DFT results

At the PBEsol+DMFT level, Y₃Co₄As₄ [Immm] shows a maximum dynamically screened moment of a d shell in the paramagnetic state of 0.290 μB, a highest instantaneous on-site magnetic moment of the d electrons of 1.432 μB and a quasiparticle mass enhancement of 1.417.

At the PBEsol+DMFT level, VSi2C3 [Cm] shows a maximum dynamically screened moment of a d shell in the paramagnetic state of 0.511 μB, a highest instantaneous on-site magnetic moment of the d electrons of 1.771 μB and a quasiparticle mass enhancement of 1.372.

At the PBEsol+DMFT level, MnRu5Ga4 [P4/mmm] shows a maximum dynamically screened moment of a d shell in the paramagnetic state of 2.793 μB and a highest instantaneous on-site magnetic moment of the d electrons of 3.142 μB.

At the PBEsol+DMFT level, CsVAs₂O₇ [C2] ((010) biaxial strain, ε = +3%) shows a maximum dynamically screened moment of a d shell in the paramagnetic state of 1.965 μB and a highest instantaneous on-site magnetic moment of the d electrons of 2.152 μB.

At the PBEsol+DMFT level, Cr5Ir [P4/mmm] (-3% biaxial strain in the (100) plane) shows a maximum dynamically screened moment of a d shell in the paramagnetic state of 0.895 μB, a highest instantaneous on-site magnetic moment of the d electrons of 2.232 μB and a quasiparticle mass enhancement of 1.575.

At the PBEsol+DMFT level, H₈Ni₃P₂O₁₂ [P2₁/c] shows a maximum dynamically screened moment of a d shell in the paramagnetic state of 1.894 μB and a highest instantaneous on-site magnetic moment of the d electrons of 1.921 μB.

According to PBEsol+DMFT, MnCo₇ [I4/mmm] has a maximum dynamically screened moment of a d shell in the paramagnetic state of 2.961 μB and a highest instantaneous on-site magnetic moment of the d electrons of 3.286 μB.

At the PBEsol+DMFT level, Cu₂CrSe₄ [I4̄2m] (uniaxial strain ε = -1% along [001]) shows a maximum dynamically screened moment of a d shell in the paramagnetic state of 0.122 μB, a highest instantaneous on-site magnetic moment of the d electrons of 1.916 μB and a quasiparticle mass enhancement of 1.094.